Calculated properties

Formula, Space group, Case, Method, Remark, Result, measured
Fe2Co2PtNi3, #99, -, EAM (force field), -, C44 101.7 GPa, -
SnSb2Te4, -, sheet, LDA, -, EA 4.43 eV, -
antimonselite (diantimony triselenide), -, under biaxial strain of +1% in the (100) plane, HSE06@PBE, -, computed VBM–CBM gap 1.42 eV, "unstrained Sb2Se3 (orthorhombic, Pnma): band gap 1.2 eV (0 K, approximate)"
LiNbO3-type magnesium metastannate, -, at p = 5 GPa, LDA, doubtful: it includes the strain energy of another functional's geometry, relative enthalpy ΔH vs. the R32 polymorph -19.74 meV atom⁻¹, -
InH2F, #123, -, PBEsol, -, density of states within about 0.2 eV of the Fermi energy 0.068 states/eV per atom, -
Li2VNbO6, R3, -, PBEsol, doubtful, average electron effective mass 2.17 mₑ, -
CaAgScN2, #160, -, PBEsol, -, density of states within about 0.2 eV of the Fermi energy 0.546 states/eV per atom, -
FePtNi6, #25, under biaxial strain of -1.5% in the (001) plane, PBE, -, longest Pt–X distance (X = first-shell neighbor) 2.582 Å; εzz (z normal to the (001) plane) 1.473 %, -
V2Se5, #65, -, PBE, doubtful, density of states within about 0.2 eV of the Fermi energy 0.491 states/eV per atom; spin polarization near EF 5.60 %, -
WMoS4, -, "sheet, uniaxial strain εxx = -0.75%, x ∥ shortest lattice vector", SCAN, -, EA 4.27 eV, -
BaSnHf2O6, #25, under biaxial strain of +1.6% in the (001) plane, r2SCAN, doubtful, average electron effective mass 0.94 mₑ, -
GeSb2Te4, R-3m, +2.4% biaxial strain in the (0001) plane, PBEsol, -, lattice parameter a 4.347 Å; c lattice constant 37.51 Å; ρ 6.709 g/cm3; average nearest-neighbour interatomic distance 3.001 Å; shortest Sb–X distance (X in the first shell) 3.039 Å; longest Sb–X distance (X = first-shell neighbor) 3.121 Å, "unstrained GeSb2Te4 (stable, layered, R-3m): a = 4.24, c = 41.125 Å, density 6.467 g/cm³ (calculated from lattice parameters)"
hafnium zirconate (HfZrO4), #115, under biaxial strain of +1% in the (001) plane, PBEsol, without LO-TO splitting, highest Γ-point phonon frequency 646 cm-1, -
cupric selenide (CuSe), #225, -, r²SCAN+D3(BJ), -, formation energy per atom -0.12 eV/atom, CuSe (P63/mmc): formation enthalpy -39.5 kJ/mol (298 K)
TiHfSiGe, #25, -, PBEsol, -, density of states within about 0.2 eV of the Fermi energy 0.538 states/eV per atom, -
KLiO8I2, R-3m, at 2.5 GPa, PBEsol, -, volume change -9.084 %, -
PbSn2SSe2, #164, under biaxial strain of -3.6% in the (11-20) plane, PET-OMat-S (machine-learned potential), without LO-TO splitting, highest Γ-point phonon frequency 206 cm-1, -
TiVO4, Cmmm, +1% biaxial strain in the (001) plane, PBE, -, longest O–X distance (X = first-shell neighbor) 2.047 Å; εzz (z normal to the (001) plane) -0.568 %, -
Zr2VRu3Si3, #38, -, LDA, -, magnetic moment per atom 0.06 μB/atom, -
Sb2Ge3O9, -, "sheet, +1% in-plane uniaxial strain perpendicular to the shortest lattice vector", LDA, -, EA 2.56 eV, -
Co3NiSi4, R3, -3% biaxial strain in the (0001) plane, r2SCAN, -, computed VBM–CBM gap 0.00 eV, -
Pd2Ge, P63/mmc, at 7.5 GPa, WC, -, density of states within about 0.2 eV of the Fermi energy 0.476 states/eV per atom, -
Ba2AlSbO6, #123, -, HSEsol, -, computed VBM–CBM gap 1.37 eV, -
PbSiP2, P3m1, "+1.6% biaxial strain in the (0001) plane, other dimensions held", PBE+D3, -, computed VBM–CBM gap 0.38 eV, -